A C atom (in C2H6N; bonded to 3 H and N; one of 2 alike) of reacted SiH(NMe2)3 (split into C4H13N2Si (on Si) and C2H6N (on Si)) on adsorbate-free Si(100) with buckled Si-Si dimers in a p(2×2) arrangement (adsorbed at an areal density of 0.85/nm²) was studied in PBEsol ΔSCF on r2SCAN+rVV10 geometries (remark: not checked against measurements; other products may be lower), where its C 1s core-level shift relative to C bonded to 3 H and N in gas-phase SiH(NMe2)3 equals -0.52 eV.
A C atom (bonded to 3 F and C) of intact adsorbed CF3COOH on bare (100) face of TiN (adsorbed at an areal density of 0.86/nm²) was studied in RPBE ΔSCF on r2SCAN+rVV10 geometries (remark: not checked against measurements; at best metastable, as a reacted form is lower), where its binding-energy shift ΔEB of the C 1s level from that of C bound to 3 F and one C in gaseous CF₃COOH after addition of the adsorbate-free surface's work function φ equals -3.75 eV.
A C atom (bonded to 3 H and O; one of 4 alike) of intact adsorbed Hf(OMe)4 on amorphous Al2O3 with 7.2 OH per nm² (coverage 0.90 per nm²) was studied in HSE06 ΔSCF on r2SCAN+rVV10 geometries (remark: not checked against measurements; one small patch, and a learned potential made the glass; the surface is metastable, as it has a lower form; partly dissociated, with a bond stretched by over 18%; a bond of the surface opens), where its C 1s ΔBE vs. C bonded to 3 H and O in Hf(OMe)4 gas equals -0.64 eV.
A C atom (bonded to 3 H and S) of intact adsorbed MeSH on bare Ir(111) (coverage 0.98 per nm²) was studied in PBEsol ΔSCF on r2SCAN+rVV10 geometries (remark: not checked against measurements), where its core-level C 1s binding-energy shift (relative to C bonded to 3 H and S in gaseous MeSH, after adding the adsorbate-free surface's work function) equals -1.22 eV.
Within r2SCAN ΔSCF on HSE06 geometries, a C atom (bonded to 3 Si at 1.78 to 1.79 Å; 0.0 Å from the defect's centre; 0.8 Å into the 4H-SiC from the interface at the C face (000-1) of 4H-SiC) at a C dangling bond (backed by three Si) (charge -1; 0.8 Å into the 4H-SiC from the interface at the C face (000-1) of 4H-SiC) in a stack of SiO₂ on the {0001} faces of 4H-SiC (structural model 3) (remark: atoms' shifts narrowly missed their lab check; one small model of the interface) is found to have a C 1s BE shift (reference: mean peak position inside defect-free 4H-SiC) of -2.28 eV.
A C atom (bonded to O and 2 C, and to N of the surface) of intact adsorbed hexafluoroacetylacetone (enol) on β-Si₃N₄(0001) slab terminated by 6.0 NH₂ and 6.0 NH per square nanometer of surface (adsorbed at an areal density of 0.67/nm²) was studied in HSE06 ΔSCF on r2SCAN+rVV10 geometries (remark: not checked against measurements; at best metastable, as a reacted form is lower), where its C 1s binding energy shift relative to C bonded to O and 2 C in gas-phase Hhfac (heavy-atom neighbors at 1.31, 1.36 and 1.52 Å) equals -2.29 eV.
Within r2SCAN ΔSCF on r2SCAN+rVV10 geometries, a C atom (in C4H11OSi; bonded to 2 H, O and C) of the adsorbed product of the step O-H* + SiMe3(OEt) → O-SiMe2(OEt)* + CH4 on hydroxylated α-cristobalite SiO₂(101) (single silanols, 4.9 OH/nm²) (adsorbed at an areal density of 0.61/nm²) (remark: not checked against measurements; the product may have lower forms) is found to have a core-level C 1s binding-energy shift (relative to C bonded to 2 H, O and C in gaseous SiMe3(OEt)) of 0.63 eV, an initial-state part of the C 1s shift (relative to C bonded to 2 H, O and C in gaseous SiMe3(OEt)) of 1.22 eV and a final-state (screening) part of the C 1s shift (relative to C bonded to 2 H, O and C in gaseous SiMe3(OEt)) of -0.59 eV.
A C atom (bonded to 3 H and C) of intact adsorbed BuNH2 on a-HfO₂ with OH coverage of 6.7 nm⁻² (adsorbed at an areal density of 0.84/nm²) was studied in HSE06 ΔSCF on r2SCAN+rVV10 geometries (remark: not checked against measurements; one small patch, and a learned potential made the glass), where its core-level C 1s binding-energy shift (relative to C bonded to 3 H and C in gaseous BuNH2) equals -0.69 eV.
Within HSE06 ΔSCF on r2SCAN+rVV10 geometries, a C atom (bonded to 2 H and C, and to O of the surface) of intact adsorbed C2H4 on clean a-InGaZnO₄ slab (adsorbed at an areal density of 0.86/nm²) (remark: not checked against measurements; one small patch, and a learned potential made the glass; a bond of the surface opens) is found to have a ΔBE(C 1s) vs. C bonded to 2 H and C in C₂H₄(g) of 0.79 eV.
Within PBEsol ΔSCF on r2SCAN+rVV10 geometries, a C atom (in C3H9Si; bonded to 3 H and Si, and to Mo of the surface; one of 2 alike) of the adsorbed product of the step SiMe3(NMe2) → SiMe3* + NMe2* on clean Mo(110) surface (adsorbed at an areal density of 0.89/nm²) (remark: not checked against measurements; the product may have lower forms) is found to have a C 1s core-level shift vs. C bound to 3 H and Si in gas-phase DMATMS after adding the work function of the adsorbate-free surface of -0.98 eV.
Within r2SCAN ΔSCF on r2SCAN+rVV10 geometries, a C atom (bonded to 2 H, C and I) of intact adsorbed EtI on (2×2)-O/Ru(0001) (0.25 ML, hcp hollow) (adsorbed at an areal density of 0.99/nm²) (remark: not checked against measurements) is found to have a core-level C 1s binding-energy shift (relative to C bonded to 2 H, C and I in gaseous EtI, after adding the adsorbate-free surface's work function) of -1.93 eV, an initial-state part of the C 1s shift (relative to C bonded to 2 H, C and I in gaseous EtI, after adding the adsorbate-free surface's work function) of 0.95 eV and a final-state (screening) part of the C 1s shift (relative to C bonded to 2 H, C and I in gaseous EtI, after adding the adsorbate-free surface's work function) of -2.88 eV.
Within PBEsol ΔSCF on r2SCAN+rVV10 geometries, a C atom (in C3H9Si; bonded to 3 H and Si; one of 3 alike) of the adsorbed product of the step O-H* + SiMe3(NMe2) → O-SiMe3* + HNMe2 on hydroxylated m-ZrO₂(1̄11) at a bridging OH coverage of 4.5 nm⁻² (adsorbed at an areal density of 0.75/nm²) (remark: not checked against measurements; the product may have lower forms) is found to have a C 1s core-level shift (CLS) from the C site with 3 H and one Si as nearest neighbors in an isolated DMATMS molecule of -0.85 eV.
A C atom (in C2H4O; bonded to O and C, and to 3 W of the surface) of reacted acetic acid (split into C2H4O (on W) and O (on W)) on clean W(110) surface (adsorbed at an areal density of 0.88/nm²) was studied in r2SCAN ΔSCF on r2SCAN+rVV10 geometries (remark: not checked against measurements; other products may be lower), where its binding-energy shift ΔEB of the C 1s level from that of C bound to 2 O and one C in gaseous AcOH after addition of the adsorbate-free surface's work function φ equals -5.59 eV, its initial-state contribution to the C 1s core-level shift relative to C bonded to 2 O and C in gas-phase AcOH (work function of the adsorbate-free surface added) equals -0.88 eV and its screening contribution to the C 1s binding energy shift with respect to C bound to 2 O and C in gaseous AcOH (adsorbate-free surface work function added) equals -4.71 eV.
A C atom (bonded to O and 2 C, and to Rh of the surface; C-O 1.40 Å, C-C 1.44 to 1.50 Å, C-surface Rh 2.12 Å) of intact adsorbed acetylacetone (enol) on clean Rh(111) surface (adsorbed at an areal density of 1.01/nm²) was studied in PBEsol ΔSCF on r2SCAN+rVV10 geometries (remark: not checked against measurements), where its core-level C 1s binding-energy shift (relative to C bonded to O and 2 C in gaseous Hacac, 1.31, 1.38 and 1.49 Å from its heavy neighbours, after adding the adsorbate-free surface's work function) equals -1.77 eV.
Within PBEsol ΔSCF on r2SCAN+rVV10 geometries, a C atom (bonded to 3 H and C) of intact adsorbed acetic acid on bare (100) face of MgO (adsorbed at an areal density of 0.71/nm²) (remark: not checked against measurements; at best metastable, as a reacted form is lower) is found to have a ΔBE(C 1s) vs. C bonded to 3 H and C in AcOH(g) of -0.74 eV.